According to HISS + one-dimensional multiphonon theory with HSE06 coupling, the vacancy-Sc pair (V_C–Sc_Si) in 4H-silicon carbide (on the hexagonal site of C and the quasi-cubic site of Si, net spin 0 μB at charge +1 and 1 μB at charge 0) (remark: other routes probably dominate; such values missed their lab check badly, and real capture can be far faster) has a σp(T = 300 K) for direct multiphonon capture of a hole at a defect of charge 0 of 1.7e-21 cm².

According to DD-r2SCAN + one-dimensional multiphonon theory with HSE06 coupling, the vacancy-Y pair (V_O–Y_Hf) in monoclinic hafnium oxide in P2₁/c (on the O site with 3 Hf neighbours at a mean 2.08 Å, net spin 0 μB at charge +1 and 1 μB at charge 0, in a metastable form at charge 0) (remark: such values missed their lab check badly, and real capture can be far faster) has a direct multiphonon electron capture cross-section at 300 K, charge state +1 of 8.9e-16 cm².

At the r2SCAN + one-dimensional multiphonon theory with HSE06 coupling level, the Si-Sb pair (Siᵢ–Sb_Si) in silicon-I (net spin 0 μB at charge +1 and 1 μB at charge 0, in a metastable form at charge +1) (remark: it has rearranged away from the named sites; one charge would lose its carrier to a band; other routes probably dominate; such values missed their lab check badly, and real capture can be far faster) shows a σp(T = 300 K) for direct multiphonon capture of a hole at a defect of charge 0 of 2.5e-20 cm².

At the r2SCAN + one-dimensional multiphonon theory with HSE06 coupling level, the H-Si pair (Hᵢ–Si_Al) in α-alumina in R-3c (net spin 0 μB at charge 0 and 1 μB at charge -1) (remark: from an extrapolated curve; such values missed their lab check badly, and real capture can be far faster) shows a direct multiphonon electron capture cross-section at 300 K, charge state 0 of 5.8e-14 cm².